DFT results

rhombohedral Mo2TiS3Se3 (R3), lattice parameters set to Zr2TiS3Se3 values | HSE06 | highest spin moment of any atom 1.743 Bohr magnetons
rhombohedral Na3MnH6 (R-3) | PBEsol | highest spin moment of any atom 1.675 Bohr magnetons
tetragonal Ba2MoCuN (P4/mmm) | PBEsol (remark: doubtful: the result may have an error that comes from the set-up or the analysis) | highest spin moment of any atom 0.843 Bohr magnetons
tetragonal K2MoOF5 (I4mm) | r2SCAN | highest spin moment of any atom 0.531 Bohr magnetons